Calculated properties

- splitting of a free SiCl₃Br molecule into neutral SiCl₂Br and Cl fragments: PBE0-D3(BJ)//ωB97X-D3(BJ) (remark: not checked against measurements) dissociation energy at 0 K 4.49 eV